Simulation summary

## Ti$_{3}$Co$_{2}$Cu (P4/mmm), -1.5% biaxial strain parallel to (001)
PET-OMat-S (machine-learned potential) results
energy relative to the unstrained structure: 2.297 meV/atom
mean in-plane stress σ$_{∥}$ (positive = tensile): -1.786 GPa

## Si$_{2}$CGe (P3m1)
HSE06 results
ΔE$_{f}$: 0.37 eV per atom

## Hf$_{2}$MoTl (Cmmm)
LDA (VWN) results
DOS within ~0.4 eV of E$_{F}$: 0.598 states/eV per atom

## ScInS2 (P63/mmc)
PBEsol+D3(BJ)-ATM results
remark: without LO-TO splitting
highest optical phonon frequency at Γ: 372 1/cm

## KBa2ReO6 (Fm-3m)
MACE-MPA-0+D3(BJ) (machine-learned potential) results
remark: without LO-TO splitting
highest optical phonon frequency at Γ: 846 1/cm

## wurtzite CdSe (P63mc)
GLLB-SC results
calculated minimum direct band gap: 1.456 eV
measured: band gap 1.7 eV (hexagonal)

## TiNi$_{5}$ (Cmmm), under uniaxial strain of -2% in the [001] direction
r2SCAN results
distance from Ni to its farthest first-shell neighbor: 2.541 Å
⟨ε$_{⊥}$⟩: 0.792 %

## MgZnS$_{2}$ (P3m1)
PET-MAD-S 1.6 (machine-learned potential) results
lattice thermal conductivity at 300 K, averaged over x, y and z: 18.98 W/mK
phonon thermal conductivity κ$_{ph}$ in the plane normal to c at 300 K: 20.20 W/mK
c-axis lattice thermal conductivity at 300 K: 16.52 W/mK
average κ$_{L}$ at 300 K (isotopically pure): 19.89 W/mK

## Rh$_{2}$ZnGe (P4/mmm)
HSE06 results
calculated energy gap: 0.00 eV

## MgRh5 (R32), -2.4% biaxial strain in the (0001) plane
PET-OMat-S (machine-learned potential) results
energy relative to the unstrained structure: 18.18 meV/atom
mean in-plane stress σ$_{∥}$ (positive = tensile): -9.550 GPa

## AuNi5 (Cmmm)
PBEsol results
magnetic moment per atom: 0.47 μB/atom

## LaYCN2O2 (P3m1), at 10 GPa
r2SCAN results
remark: without LO-TO splitting
highest optical phonon frequency at Γ: 2179 1/cm

## RbMgAs (P4/nmm)
TASK results
average electron effective mass: 0.34 m0

## NiAs-type NiTe
r2SCAN results
DOS within ~0.4 eV of E$_{F}$: 0.623 states/eV per atom
maximum zone-centre phonon frequency ω$_{max}$ of the modelled cell: 193.2 1/cm

## MgInAlO$_{4}$ (R3m)
PBEsol results
Debye temperature (elastic): 552.4 K

## Pb$_{2}$GeSn (R$\bar{3}$m)
PBEsol results
lowest zone-center optical phonon frequency (negative if imaginary): 19.76 1/cm